## GaN, Br on the N site, in the q = +2 charge state
HSE06 (partly with r2SCAN force constants) + T-matrix results
remark: not checked against measurements; the defect's scattering is probably a little low; a charged defect's resonance can depend on the cell's size
first (lowest) phonon-scattering resonance frequency, from phase shifts, whether sharp or broad: 2.9 THz

## ZnInGaO4 (R3m), V on Zn's site, ordered model, charge +1, 2 unpaired electrons
HSE06 (partly with r2SCAN force constants) + T-matrix results
remark: not checked against measurements; the defect's scattering is probably a little low; a charged defect's resonance can depend on the cell's size; leaves out scattering by the defect's spin or reorientation; the real, disordered material conducts heat much less well
first (lowest) phonon-scattering resonance frequency, from phase shifts, whether sharp or broad: 3.1 THz

## Si, substitutional Ir, in the q = +1 charge state
PBEsol (partly with r2SCAN force constants) + T-matrix results
remark: not checked against measurements; from a small supercell, whose images affect the defect strongly
first (lowest) phonon-scattering resonance frequency, from phase shifts, whether sharp or broad: 2.1 THz

## cubic BN, Zn at an interstitial site, zero net charge
HSE06 (partly with r2SCAN force constants) + T-matrix results
remark: not checked against measurements; from a small supercell, whose images affect the defect strongly
first (lowest) phonon-scattering resonance frequency, from phase shifts, whether sharp or broad: 5.7 THz

## diamond (C), substitutional Ce, zero net charge
HSE06 (partly with r2SCAN force constants) + T-matrix results
remark: not checked against measurements; from a small supercell, whose images affect the defect strongly
first (lowest) phonon-scattering resonance frequency, from phase shifts, whether sharp or broad: 4.0 THz

## beta-SiC, Na on the Si site, neutral defect with 3 unpaired electrons
HSE06 (partly with r2SCAN force constants) + T-matrix results
remark: not checked against measurements; leaves out scattering by the defect's spin or reorientation; the change in the bonds probably reaches beyond the atoms calculated; from a small supercell, whose images affect the defect strongly
first (lowest) phonon-scattering resonance frequency, from phase shifts, whether sharp or broad: 5.2 THz

## AlN, Ni at an interstitial site, q = +1, spin S = 1/2
r2SCAN + T-matrix results
remark: not checked against measurements; the defect's scattering is probably a little low; a charged defect's resonance can depend on the cell's size; leaves out scattering by the defect's spin or reorientation
first (lowest) phonon-scattering resonance frequency, from phase shifts, whether sharp or broad: 3.1 THz

## α-Al2O3, Na at an interstitial site, in the q = +1 charge state
r2SCAN + T-matrix results
remark: not checked against measurements; the defect's scattering is probably a little low; a charged defect's resonance can depend on the cell's size
first (lowest) phonon-scattering resonance frequency, from phase shifts, whether sharp or broad: 7.7 THz

## MgO, Ba on the Mg site, zero net charge
r2SCAN + T-matrix results
remark: not checked against measurements
first (lowest) phonon-scattering resonance frequency, from phase shifts, whether sharp or broad: 3.2 THz

## alpha-Ga2O3 (R-3c), Zr on the Ga site, in the q = +1 charge state
PBEsol (partly with r2SCAN force constants) + T-matrix results
remark: not checked against measurements; the defect's scattering is probably a little low; a charged defect's resonance can depend on the cell's size
first (lowest) phonon-scattering resonance frequency, from phase shifts, whether sharp or broad: 3.9 THz

## zinc-blende Ge0.5Si0.5, Nb on the Ge site, ordered model, q = -1, spin moment 2 μB
HSE06 (partly with r2SCAN force constants) + T-matrix results
remark: not checked against measurements; leaves out scattering by the defect's spin or reorientation; from a small supercell, whose images affect the defect strongly; the real, disordered material conducts heat much less well
first (lowest) phonon-scattering resonance frequency, from phase shifts, whether sharp or broad: 2.4 THz

## bixbyite In2O3, vanadium on the In site, indium site of C2 point symmetry, defect with charge +2 e
r2SCAN + T-matrix results
remark: not checked against measurements; the defect's scattering is probably a little low; a charged defect's resonance can depend on the cell's size
first (lowest) phonon-scattering resonance frequency, from phase shifts, whether sharp or broad: 4.0 THz

## B3 AlP, C on the P site, in the q = -1 charge state
PBEsol (partly with r2SCAN force constants) + T-matrix results
remark: not checked against measurements; the defect's scattering is probably a little low; a charged defect's resonance can depend on the cell's size
first (lowest) phonon-scattering resonance frequency, from phase shifts, whether sharp or broad: 6.1 THz